Relaxed structures from a DFT study of the reaction Ru(Me-amd)2(CO)2* → Ru(Me-amd)2(CO)* + CO* on Ru(0001) precovered with 23.9 B per nm²

They can include metastable forms and reference structures, such as a clean host or a free molecule. Learned potentials proposed many of the starting structures, and made any amorphous part.

A slab (B38Ru100), relaxed in rev-vdW-DF2 with the first 50 atoms held:
138
Lattice="13.5531 0 0 -6.7765 11.7373 0 0 0 30" pbc="T T F"
Ru 0 1.565 6
Ru 2.711 1.565 6
Ru 5.421 1.565 6
Ru 8.132 1.565 6
Ru 10.842 1.565 6
Ru -1.355 3.912 6
Ru 1.355 3.912 6
Ru 4.066 3.912 6
Ru 6.777 3.912 6
Ru 9.487 3.912 6
Ru -2.711 6.26 6
Ru 0 6.26 6
Ru 2.711 6.26 6
Ru 5.421 6.26 6
Ru 8.132 6.26 6
Ru -4.066 8.607 6
Ru -1.355 8.607 6
Ru 1.355 8.607 6
Ru 4.066 8.607 6
Ru 6.776 8.607 6
Ru -5.421 10.955 6
Ru -2.711 10.955 6
Ru 0 10.955 6
Ru 2.711 10.955 6
Ru 5.421 10.955 6
Ru 1.355 0.782 8.138
Ru 4.066 0.782 8.138
Ru 6.777 0.782 8.138
Ru 9.487 0.782 8.138
Ru 12.198 0.782 8.138
Ru 0 3.13 8.138
Ru 2.711 3.13 8.138
Ru 5.421 3.13 8.138
Ru 8.132 3.13 8.138
Ru 10.843 3.13 8.138
Ru -1.355 5.477 8.138
Ru 1.355 5.477 8.138
Ru 4.066 5.477 8.138
Ru 6.777 5.477 8.138
Ru 9.487 5.477 8.138
Ru -2.711 7.825 8.138
Ru 0 7.825 8.138
Ru 2.711 7.825 8.138
Ru 5.421 7.825 8.138
Ru 8.132 7.825 8.138
Ru -4.066 10.172 8.138
Ru -1.355 10.172 8.138
Ru 1.355 10.172 8.138
Ru 4.066 10.172 8.138
Ru 6.777 10.172 8.138
Ru -0.004 1.575 10.225
Ru 5.395 1.572 10.217
Ru 8.168 1.562 10.238
Ru 10.828 1.556 10.226
Ru 1.368 3.888 10.222
Ru 9.489 3.873 10.238
Ru 2.738 6.239 10.223
Ru -2.693 6.259 10.205
Ru -0.024 6.27 10.224
Ru 8.111 6.287 10.207
Ru -1.348 8.629 10.244
Ru 4.08 8.598 10.23
Ru 0.001 10.945 10.246
Ru 5.44 10.959 10.217
Ru 2.72 1.577 10.257
Ru -1.366 3.909 10.296
Ru 4.056 3.907 10.277
Ru 6.785 3.9 10.269
Ru 5.428 6.291 10.272
Ru -4.045 8.622 10.291
Ru 1.353 8.604 10.302
Ru 6.775 8.598 10.285
Ru -5.407 10.934 10.298
Ru -2.726 10.954 10.284
Ru 2.705 10.963 10.305
Ru 12.213 0.763 12.332
Ru 6.796 0.855 12.304
Ru 1.344 5.471 12.275
Ru 9.503 5.462 12.256
Ru 4.107 10.185 12.348
Ru 1.294 0.779 12.378
Ru 4.094 0.777 12.395
Ru -0.069 3.108 12.448
Ru 5.444 3.108 12.407
Ru 8.114 3.139 12.426
Ru 6.826 5.455 12.351
Ru 2.652 7.72 12.406
Ru -2.678 7.814 12.414
Ru -1.338 5.445 12.467
Ru 4.066 5.476 12.512
Ru -0.015 7.801 12.457
Ru 6.782 10.189 12.462
Ru -1.296 10.252 12.48
Ru 9.413 0.729 12.6
Ru 2.647 3.107 12.617
Ru 10.831 3.163 12.574
Ru 5.431 7.827 12.588
Ru 8.213 7.868 12.573
Ru 1.45 9.999 12.705
Ru -4.052 10.272 12.749
B 3.909 8.664 13.762
B 10.87 1.545 13.915
B 1.203 3.973 13.906
B -2.871 6.01 13.927
B 5.5 6.105 13.853
B 1.102 11.681 13.854
B 2.659 1.334 14.012
B 4.112 4.037 14.026
B 2.609 4.896 14.012
B 0.006 0.03 14.1
B 9.812 4.361 14.114
B 8.386 6.295 14.089
B -1.205 8.915 14.141
B 6.178 0.075 14.227
B 5.396 1.455 14.15
B 3.949 2.316 14.211
B -1.324 2.665 14.185
B 6.638 3.924 14.246
B 1.281 7.126 14.167
B -3.838 7.388 14.249
B 7.159 8.8 14.234
B -2.855 8.928 14.246
B -0.394 4.35 14.279
B -2.066 4.462 14.284
B 8.201 4.486 14.324
B 2.269 8.662 14.327
B -4.551 8.961 14.337
B 3.226 10.167 14.312
B -5.683 10.303 14.349
B -0.024 10.294 14.281
B 3.895 11.675 14.323
B 1.736 0.081 14.37
B 6.652 7.268 14.372
B 0.516 8.69 14.355
B 12.219 0.905 14.622
B 1.09 5.487 14.582
B 6.947 5.611 14.647
B 5.324 3.055 14.712
